* MgReSbBi (I4/mmm), at 2 GPa: PBEsol volume 21.6 Å³/atom
* Ti4HfCN4 (R3m), -2.25% biaxial strain in the (0001) plane: PET-OMat-S (machine-learned potential) volume 9.9 Å³/atom
* Ge2ScSbTe5 (Cm): rev-vdW-DF2 volume 31.0 Å³/atom
* Ga2AlAs2Sb (P3m1): PET-OMat-S (machine-learned potential) volume 25.7 Å³/atom